Simulation summary

Crystal  System  Theory  Remark  Result
amorphous InZnO_x (In/Zn = 1/2)  Zn atom (bonded to 4 O; 2.45 Å from the defect) at interstitial H (charge +1; as a hydroxyl; nearest metals Zn at 2.3 Å, Zn at 2.4 Å, Zn at 2.5 Å, In at 2.6 Å and Zn at 2.7 Å)  r2SCAN meta-GGA  such values missed their lab check; a learned potential made the glass; includes a lasting rearrangement of the glass  ⁶⁷Zn quadrupolar coupling constant C_Q 14.3 MHz; asymmetry parameter η of the electric field gradient tensor 0.68
amorphous GaZnO_x (Ga/Zn = 1/1)  Zn atom (bonded to 4 O; 4.00 Å from the defect) at an O vacancy (charge 0; the missing O was bonded to 2 Ga and 1 Zn; nearest metals Ga at 1.4 Å, Zn at 1.9 Å, Ga at 2.0 Å, Ga at 3.3 Å and Ga at 3.4 Å)  LAK on r2SCAN geometries  such values missed their lab check; a learned potential made the glass  ⁶⁷Zn quadrupolar coupling constant C_Q -14.1 MHz